Simulation summary

- Ca3AgSn3Bi2 [P-62m]: r²SCAN+rVV10 atomic volume 28.1 Å³/atom
- KRhHCl6 [P1, no. 1]: r²SCAN+rVV10 atomic volume 23.7 Å³/atom
- Ag12Au6Al [R-3]: DFT-r2SCAN atomic volume 17.8 Å³/atom
- MgPdPtZn [I-4m2]: DFT-r2SCAN atomic volume 14.7 Å³/atom
- Ag4Bi3InS8 [R-3m]: DFT-r2SCAN atomic volume 21.7 Å³/atom
- Sc2CAs [P6_3/mmc, no. 194]: DFT-r2SCAN atomic volume 16.3 Å³/atom
- LaAu8Zn4 [I4/mmm]: DFT-r2SCAN atomic volume 17.8 Å³/atom
- SrScO(AsO4) [C2/c]: DFT-r2SCAN atomic volume 13.7 Å³/atom
- CsOsF8 [P4/nmm, no. 129]: DFT-r2SCAN atomic volume 15.7 Å³/atom
- Na2BaThF8 [C2]: DFT-r2SCAN atomic volume 16.3 Å³/atom
- Hg2SnCl2 [R-3m, no. 166]: r²SCAN+rVV10 atomic volume 31.7 Å³/atom
- BaHgSiSe4 [Ama2, no. 40]: r²SCAN+rVV10 atomic volume 29.2 Å³/atom
- Ba2PtAg3In4 [P-4m2, no. 115]: DFT-r2SCAN atomic volume 26.5 Å³/atom
- BaAgCuBr5 [C2/c, no. 15]: r²SCAN+U+rVV10 atomic volume 29.9 Å³/atom
- TlCrSnS4 [Pm]: r²SCAN+rVV10 atomic volume 24.2 Å³/atom
- Np2O5 [C2/c, no. 15]: DFT-r2SCAN atomic volume 16.2 Å³/atom
- Ag2PdCl2F2 [Cmce, no. 64]: DFT-r2SCAN atomic volume 19.2 Å³/atom
- La2YRh2 [P4/mbm, no. 127]: DFT-r2SCAN atomic volume 25.2 Å³/atom
- CoNbS2 [P2_1/c, no. 14]: DFT-r2SCAN atomic volume 15.5 Å³/atom
- Tl3Nd2TbTe6 [C2/m, no. 12]: r²SCAN+rVV10 atomic volume 35.3 Å³/atom
- C13H13Cl2NO [P2_1, no. 4]: r²SCAN+rVV10 atomic volume 9.8 Å³/atom
- Fe5Cr(PO4)6 [R3, no. 146]: r²SCAN+U atomic volume 11.8 Å³/atom
- V3O7 [P1]: r²SCAN+U+rVV10 atomic volume 14.0 Å³/atom
- Na2InPuI6 [R3, no. 146]: r²SCAN+rVV10 atomic volume 40.6 Å³/atom